First-principles data

r2SCAN+rVV10 predicts that one Xe atom in amorphous hydrogenated silicon carbide (a-SiC:H) containing 42 at.% hydrogen (Si40C44H60 model) (site of lowest insertion energy in one supercell, nearest atom of the unperturbed glass 1.5 Å from its center, tightest contact Xe–H 2.42 Å, thermal motion neglected) (remark: the glass is a bond-switching model) has a highest harmonic eigenfrequency of the guest with the glass immobilised of 120 cm-1, a rigid-host harmonic frequency ω of guest mode 2 (in descending order of frequency) of 80 cm-1 and a 3rd highest guest harmonic frequency in the frozen-host approximation of 80 cm-1. r2SCAN+rVV10 gives one CH4 molecule in a-Si:H supercell of composition H12Si108 (hydrogen atomic fraction 10%) (energetically preferred site in one glass model, centered 2.51 Å from the nearest atom of the unperturbed network, closest approach H–H at 2.25 Å, guest at rest) (remark: a learned potential made the glass) a 7th highest harmonic frequency of the guest (host atoms fixed) of 1300 cm-1, a 8th highest harmonic frequency of the guest (host atoms fixed) of 1300 cm-1, a 9th highest harmonic frequency of the guest (host atoms fixed) of 1290 cm-1, a 10th highest harmonic frequency of the guest (host atoms fixed) of 240 cm-1, a 11th highest harmonic frequency of the guest (host atoms fixed) of 210 cm-1 and a 12th highest harmonic frequency of the guest (host atoms fixed) of 180 cm-1. r2SCAN+rVV10 predicts that one N2 molecule in porous organosilicate glass (SiCOH) with a CH3:Si ratio of 2:3 (Si27C18O45H54 model) (site of lowest insertion energy in one supercell, nearest atom of the unperturbed glass 3.05 Å from its center, tightest contact N–H 2.83 Å, thermal motion neglected) (remark: the glass is a bond-switching model) has a highest harmonic eigenfrequency of the guest with the glass immobilised of 2500 cm-1, a rigid-host harmonic frequency ω of guest mode 2 (in descending order of frequency) of 80 cm-1, a 3rd highest guest harmonic frequency in the frozen-host approximation of 70 cm-1, a 4th highest harmonic frequency of the guest (host atoms fixed) of 50 cm-1 and a 5th highest harmonic frequency of the guest (host atoms fixed) of 40 cm-1. r2SCAN+rVV10 gives one He atom in Zr2Al2O7 in the amorphous state (site of lowest insertion energy in one supercell, nearest atom of the unperturbed glass 2.54 Å from its center, tightest contact He–O 2.57 Å, thermal motion neglected) (remark: a learned potential made the glass) a highest harmonic eigenfrequency of the guest with the glass immobilised of 330 cm-1, a rigid-host harmonic frequency ω of guest mode 2 (in descending order of frequency) of 300 cm-1 and a 3rd highest guest harmonic frequency in the frozen-host approximation of 230 cm-1. r2SCAN+rVV10 predicts that one CO2 molecule in organosilicate glass (SiCOH) with CH2 as a quarter of its bridges (modelled as Si32C16O48H32) (at one cell's bottleneck, in a ring of 8 Si, 2 C and 6 O atoms, centred 1.58 Å from the nearest atom of the undisturbed glass, closest contact O to H 2.32 Å, at the transition state) (remark: the glass is a bond-switching model) has a highest harmonic eigenfrequency of the guest with the glass immobilised of 2410 cm-1, a rigid-host harmonic frequency ω of guest mode 2 (in descending order of frequency) of 1350 cm-1, a 3rd highest guest harmonic frequency in the frozen-host approximation of 630 cm-1, a 4th highest harmonic frequency of the guest (host atoms fixed) of 620 cm-1, a 5th highest harmonic frequency of the guest (host atoms fixed) of 220 cm-1 and a 6th highest harmonic frequency of the guest (host atoms fixed) of 200 cm-1. r2SCAN+rVV10 gives one Ar atom in densified amorphous SiO2 (at one cell's lowest site, centred 2.98 Å from the nearest atom of the undisturbed glass, closest contact Ar to O 3.06 Å, at rest) (remark: the glass is a bond-switching model) a highest harmonic eigenfrequency of the guest with the glass immobilised of 110 cm-1, a rigid-host harmonic frequency ω of guest mode 2 (in descending order of frequency) of 70 cm-1 and a 3rd highest guest harmonic frequency in the frozen-host approximation of 60 cm-1. r2SCAN+rVV10 predicts that one H2O molecule in Al3O3N in the amorphous state (site of lowest insertion energy in one supercell, nearest atom of the unperturbed glass 2.27 Å from its center, tightest contact H–O 1.58 Å, thermal motion neglected) (remark: a learned potential made the glass; for the intact gas, which may also react with the glass) has a highest harmonic eigenfrequency of the guest with the glass immobilised of 3590 cm-1, a rigid-host harmonic frequency ω of guest mode 2 (in descending order of frequency) of 2840 cm-1, a 3rd highest guest harmonic frequency in the frozen-host approximation of 1610 cm-1, a 4th highest harmonic frequency of the guest (host atoms fixed) of 1080 cm-1, a 5th highest harmonic frequency of the guest (host atoms fixed) of 860 cm-1 and a 6th highest harmonic frequency of the guest (host atoms fixed) of 600 cm-1. r2SCAN+rVV10 gives one Xe atom in amorphous Si4O5N2 (at one cell's bottleneck, in a ring of 9 Si, 2 N and 7 O atoms, centred 1.84 Å from the nearest atom of the undisturbed glass, closest contact Xe to O 2.61 Å, at the transition state) (remark: a learned potential made the glass) a highest harmonic eigenfrequency of the guest with the glass immobilised of 200 cm-1 and a rigid-host harmonic frequency ω of guest mode 2 (in descending order of frequency) of 150 cm-1.